* gaseous MgCp(tBu)⁻, doublet, anion of: (tert-butyl)(cyclopentadienyl)magnesium: ωB97X-D3(BJ) (remark: the ion is at best metastable) zero-point energy 5.513 eV
* gaseous Pd(NH2)(hfac)⁻, doublet, anion of: amido(hexafluoroacetylacetonato)palladium: ωB97X-D3(BJ) zero-point energy 2.464 eV
* gaseous TePh2, name: diphenyltellurium: ωB97X-D3(BJ) zero-point energy 4.979 eV
* gaseous Co(SiH3)(CO)3⁻, doublet, rearranged, anion of: tricarbonyl(silyl)cobalt: ωB97X-D3(BJ) zero-point energy 1.336 eV